compound; symmetry; case; method; work function [eV]
intermetallic HfPd2Cu; -; film with its surfaces parallel to the (100) planes, about 8 Å thick ({110} on the underlying tetragonal axes), with Li for the outermost Cu; DFT (PBEsol); 4.0
intermetallic Hf2V3Fe(10-10) surface; P63/mmc; 8.9 Å film; DFT (PBEsol); 3.8